DFT results

## RhPtBe2 in Fm-3m
PBEsol results
line resistivity at 8 nm linewidth and 300 K (square cross-section): 13.8 μΩ·cm

## LiNiBeSi in F-43m
PBEsol results
line resistivity at 8 nm linewidth and 300 K (square cross-section): 16.2 μΩ·cm

## PtCuZn in Cmmm
PBEsol results
line resistivity at 8 nm linewidth and 300 K (square cross-section): 11.9 μΩ·cm

## L10 PdZn in P4/mmm
PBEsol results
line resistivity at 8 nm linewidth and 300 K (square cross-section): 12.0 μΩ·cm

## KAu2Zn3 in P6/mmm
PBEsol results
line resistivity at 8 nm linewidth and 300 K (square cross-section): 12.4 μΩ·cm

## BaIn4 in I4/mmm
PBEsol results
line resistivity at 8 nm linewidth and 300 K (square cross-section): 54.9 μΩ·cm

## LuPt2Au in P4/mmm
PBEsol results
line resistivity at 8 nm linewidth and 300 K (square cross-section): 39.7 μΩ·cm

## KTi2Bi2H in P4/mmm
PBEsol results
line resistivity at 8 nm linewidth and 300 K (square cross-section): 28.5 μΩ·cm

## NiTe in R3m
PBEsol results
line resistivity at 8 nm linewidth and 300 K (square cross-section): 21.3 μΩ·cm

## ThAsS in P4/nmm
PBEsol results
line resistivity at 8 nm linewidth and 300 K (square cross-section): 26.2 μΩ·cm

## KSr2Cu2Cl2 in P-6m2
PBEsol results
line resistivity at 8 nm linewidth and 300 K (square cross-section): 29.8 μΩ·cm

## CoRhAl2 in Fm-3m
PBEsol results
line resistivity at 8 nm linewidth and 300 K (square cross-section): 34.3 μΩ·cm